Simulation summary

Na5GaGe2 in P21/m, Cd substituting for Ga, 1 in 4 by PET-OMAD-S (machine-learned potential) => substitution energy 0.4 eV
(0001) VMo4 surface in R-3m, rhombohedral, 17.9 Å thick by vdW-DF3-opt2 => work function Φ 4.2 eV
LiCrS2 in C2/m, neutral Li interstitial, 32-atom cell by r²SCAN (remark: doubtful) => cell spin magnetic moment 0.156 μ_B, largest on-site spin moment 2.781 μ_B
Al4P2AsSb in P3m1, neutral As-on-Sb antisite, 72-atom cell by HSE => calculated maximum bandgap in the neighbourhood of the Fermi energy 1.224 eV, calculated gap between the highest occupied and lowest unoccupied levels 1.224 eV